{"formula": "3-atom Sn cluster on the Cu(111) surface", "case": "before reaction with the surface", "xc": "RPBE", "remark": "the same calculation in r2SCAN+rVV10 missed its lab check", "energy of the heaped or upright form less the flat-lying form [eV]": 1.06}
{"formula": "5-atom Mo cluster on the Rh(111) surface", "case": "before reaction with the surface", "xc": "r2SCAN+rVV10", "remark": "this method missed its lab check; the program warned about an electronic state; the slab's magnetism may be an artefact", "energy of the heaped or upright form less the flat-lying form [eV]": 1.11}
{"formula": "gold cluster (n = 3) on a bare alpha-phase Al₂O₃(0001) substrate", "case": "before reaction with the surface", "xc": "rev-vdW-DF2", "remark": "the same calculation in r2SCAN+rVV10 missed its lab check; the flat form isn't level", "energy of the heaped or upright form less the flat-lying form [eV]": 0.36}
{"formula": "6-atom Sn cluster on the Ru(0001) surface", "case": "before reaction with the surface", "xc": "r2SCAN+rVV10", "remark": "this method missed its lab check", "energy of the heaped or upright form less the flat-lying form [eV]": 1.63}